Simulation summary

formula  space group  system  functional  remark  result
COH* dissociation to OH* + C* on β-Mo2N(001) (Mo/N termination)  -  -  harmonic transition-state theory on RPBE//rev-vdW-DF2  -  decadic logarithm of the forward rate coefficient in s⁻¹ at 200 °C 12.2; decadic logarithm of the forward rate coefficient in s⁻¹ at 300 °C 12.4; decadic logarithm of the forward rate coefficient in s⁻¹ at 400 °C 12.4; log10 k_b (s⁻¹ per site, unit coverages) at 300 °C 0.9
KNbO3(001) thin-film capacitor (polar tetragonal P4mm phase) with Ni-terminated NiAl(001) electrodes at zero bias (short circuit)  -  KO-terminated film of 17 cation planes, NiAl electrodes (CsCl structure) coherently strained to the film, sharp interfaces, monodomain  spin-polarized r²SCAN+rVV10 on geometries relaxed without spin  the same calculation in HSE06 missed its lab check; a band edge is near the Fermi level in r2SCAN+rVV10, so carriers may spill into the film  electron Schottky barrier height with polarization pointing away from the interface 0.97 eV; Schottky barrier for electrons Φ_Bn (P toward the contact) 0.11 eV; φ_Bp at the interface where P points from the electrode into the film 1.00 eV; hole SBH at the interface on the head side of the polarization vector 1.87 eV
amorphous phase of In-Ga-Zn-O with 5:1:3 cation stoichiometry  -  O atom (bonded to 1 Ga and 2 Zn; 2.90 Å from the defect) at an O vacancy (charge 0; the missing O was bonded to 2 In and 2 Zn; nearest metals In at 1.4 Å, Zn at 1.8 Å, Zn at 2.6 Å, In at 2.6 Å and Zn at 3.1 Å)  LAK on r²SCAN geometries  such values missed their lab check; a learned potential made the glass  ¹⁷O quadrupolar coupling constant C_Q 4.49 MHz
amorphous HfO2 with 6.7×10¹⁴ OH/cm²  -  reaction O-H* + HfCp2Cl2 → O-Hf(C5H5)Cl2* + CpH (HfCp2Cl2 = dichlorobis(cyclopentadienyl)hafnium), 10 Pa gas pressure, 1.19 nm² cell  transition-state theory on HSE06-D3(BJ)//r²SCAN+rVV10  r2SCAN+rVV10 missed its lab check on sticking probabilities; one patch of a glass that a learned potential made; with estimated vibrations  log10 of the net rate per site in s⁻¹ at 150 °C, ignoring competing reactions 1.2; log10 of the net rate per site in s⁻¹ at 250 °C, ignoring competing reactions 3.1; log10 of the net rate per site in s⁻¹ at 350 °C, ignoring competing reactions 3.6; log10 of the net rate per site in s⁻¹ at 450 °C, ignoring competing reactions 3.0
amorphous phase of In-Ga-Zn-O with 5:1:6 cation stoichiometry  -  O atom (bonded to 2 In and 1 Zn; 2.61 Å from the defect) at interstitial H (charge +1; as a hydroxyl; nearest metals In at 2.5 Å, In at 2.7 Å, In at 2.7 Å, Zn at 2.8 Å and Zn at 3.0 Å)  HSE06 on r²SCAN geometries  such values missed their lab check; a learned potential made the glass  ¹⁷O quadrupolar coupling constant C_Q 4.52 MHz
Hf(MeCp)2Me(OMe) adsorbed on amorphous SiO2 with 4.1 OH per nm²  -  molecularly adsorbed at 0.69 per nm²  r²SCAN+rVV10  one small patch, and a learned potential made the glass; the surface is metastable, as it has a lower form  O-H(surf)···O hydrogen bond length (shortest, H···O) 1.56 Å; largest adsorption-induced change in Hf-O bond length 0.078 Å; largest adsorption-induced change in Hf-C bond length 0.041 Å; largest adsorption-induced change in C-O bond length 0.032 Å
Si(111) surface with each outermost Si atom capped by one F atom  -  surface F atom (bonded to Hf of the adsorbate; 0.1 Å above the adsorbate-free surface's top heavy atom) beside reacted HfCl4 (split into Cl3FHf (with F from the slab, on F) and Cl (on Si)), surface coverage 0.87 nm⁻²  PBEsol ΔSCF on r²SCAN+rVV10 geometries  its lab check passed, but had no case like this; an idealized termination; other products may be lower  F 1s core ionization energy (relative to the vacuum level of the surface with no adsorbate, calibrated using one experimental peak) 691.10 eV
Si–C bond cleavage in the SiC or SiCO cluster model Si(OH)3-CH2SiH3 by H3PO4 in aqueous solution  -  1 M etchant, +3 explicit H2O, dissociative route  r²SCAN-D4/SMD//B3LYP-D4  this method missed its lab check; the change with temperature is unreliable  log10 of the pseudo-first-order Eyring rate constant per bond in s⁻¹ at 80 °C and 1 mol/L etchant -7.7; log10 of the pseudo-first-order Eyring rate constant per bond in s⁻¹ at 160 °C and 1 mol/L etchant -5.8
reaction Ni(CH3CH(CH3)NC(CH3)NC(CH3)CH3)(iPr-amd)* → Ni(iPr-amd)* + CH3CH(CH3)NC(CH3)NC(CH3)CH3* on Ni-terminated δ-Ni2Si(100) (axes b < a < c)  -  iPr-amd: N,N'-diisopropylacetamidinate  RPBE//rev-vdW-DF2  this method puts whole depositions too far uphill  ΔE_rxn (species adsorbed separately) -1.27 eV
HfO2/SiO2 on a (110)-oriented silicon substrate  -  O atom (bonded to 4 Hf at 2.08 to 2.41 Å; 3.5 Å into the amorphous HfO2 from the SiO2/HfO2 interface nearest the channel's lower face) in a stack  HSE06 ΔSCF  atoms' shifts narrowly missed their lab check; one small model of the interface; includes this model's interface dipole  O 1s core-level shift (CLS) from the average BE inside the amorphous SiO2 covering the channel's upper face -1.47 eV
outward diffusion of H at the Rh(110) surface  -  1.6 H atoms/nm², from its most stable site 2.15 to 4.3 Å deep to that up to 2.15 Å deep, no tunneling  r²SCAN+rVV10 + harmonic transition-state theory on rescaled rev-vdW-DF2 geometries and vibrations  -  log₁₀ k (T = 200 °C, k in s⁻¹) 8.1; log₁₀ k (T = 300 °C, k in s⁻¹) 9.0; log₁₀ k (T = 400 °C, k in s⁻¹) 9.5
SiHN(CH3)2* → SiN(CH3)2* + H* on Mo(110)  -  -  harmonic transition-state theory on optB88-vdW//rev-vdW-DF2  the same calculation in rev-vdW-DF2 missed its lab check on barriers  decadic logarithm of the forward rate coefficient in s⁻¹ at 200 °C 12.9; decadic logarithm of the forward rate coefficient in s⁻¹ at 300 °C 12.9; decadic logarithm of the forward rate coefficient in s⁻¹ at 400 °C 12.9; log10 k_b (s⁻¹ per site, unit coverages) at 300 °C 9.5
adsorbate-free Ru(0001)  -  O atom (bonded to H and C, and to Ru of the surface) of intact adsorbed EtOH, surface coverage 0.99 nm⁻²  RPBE ΔSCF on r²SCAN+rVV10 geometries  not checked against measurements  core-level O 1s binding-energy shift (relative to O bonded to H and C in gaseous EtOH, after adding the adsorbate-free surface's work function) -1.02 eV
bare, unpassivated (-111) surface of the monoclinic polymorph of ZrO2  -  F atom (in F5W; bonded to W, and to Zr of the surface; F-W 2.08 Å, F-surface Zr 2.14 Å) of reacted WF6 (split into F5W (on O and Zr) and F (on Zr)), surface coverage 0.75 nm⁻²  r²SCAN+rVV10  other products may be lower  height relative to the topmost heavy atom of the surface before adsorption 1.2 Å
loss of one I atom from adsorbed SiHI to the surface, forming SiH* and I*, on Si-terminated CoSi2(111)  -  -  r²SCAN+rVV10//rev-vdW-DF2  not checked against measurements  ΔE_rxn (species adsorbed separately) -0.60 eV
zincblende indium phosphide  F-43m  Pb atom occupying an In lattice site, net charge +1 per defect, number density 1 x 10^20/cm^3, scattering by free charge carriers excluded  PBEsol (partly with r²SCAN force constants) + T-matrix and Boltzmann transport  the same calculation in r2SCAN missed its lab check on dopants that give free carriers; the defect's scattering is probably a little low  avg. phonon-defect relaxation rate 1/τ_def (f = 0.5 THz) 0.044 ns⁻¹; avg. phonon-defect relaxation rate 1/τ_def (f = 1 THz) 1.4 ns⁻¹; avg. phonon-defect relaxation rate 1/τ_def (f = 1.5 THz) 33 ns⁻¹; avg. phonon-defect relaxation rate 1/τ_def (f = 2 THz) 27 ns⁻¹; avg. phonon-defect relaxation rate 1/τ_def (f = 3 THz) 4.8 ns⁻¹